Computed values

Compound  Symmetry  Theory  Dissociative adsorption barrier of gas-phase CO (MLIP, on MLIP-relaxed structures) [eV]  MLIP activation barrier Ea for dissociation of adsorbed CO at MLIP-optimized geometries [eV]
LuNi₃Ru₃P₄(100) surface  Pm, monoclinic  PET-MAD (on structures that it relaxed, not DFT)  1.42  3.34